Computed values

HSE06-D3(BJ)//r²SCAN+rVV10 with a ωB97M-V cluster correction gives the etch step (*O)SiF3 + HF(g) + NH3(g) → *OH + NH3(g) + SiF4(g) (HF breaking the last Si-O back bond, with NH3 as the proton's relay; once the site has reacted with 2 HF) on a-SiO2 with a free-OH surface coverage of 1.4 groups/nm² (Si center with bond distances of 1.56, 1.57 and 1.58 Å to F and 1.59 Å to O before reaction, 1.59 Å bond cleaved, 1.45 nm² simulation cell) (remark: r2SCAN+rVV10 missed its lab check on barriers; a barrierless path may exist; a higher saddle may lie on the way; one patch of a glass that a learned potential made; one site of one small amorphous model; the saddle covers only a later part of the step; the surface is metastable, as it has a lower form) a reaction barrier relative to the initial structure of the pathway of 0.42 eV, a relative TS energy (separated reactants = 0) of -0.94 eV and a max(E_later − E_earlier) over all pairs of states on the reaction pathway, desorption included of 1.38 eV.

HSE06-D3(BJ)//r²SCAN+rVV10 predicts that the reaction CH2* → CH* + H* (decomposition of an adsorbed fragment; the group's H moves to a surface Ge atom that is bonded to its site) bridging neighbouring atoms of two dimers in one row (Ge and Ge) on (001)-(2×1) surface of Ge, clean away from the reaction site (A = 2.56 nm² per surface cell) (remark: r2SCAN+rVV10 missed its lab check on barriers; the surface rearranged as it relaxed) has an activation barrier of 2.98 eV.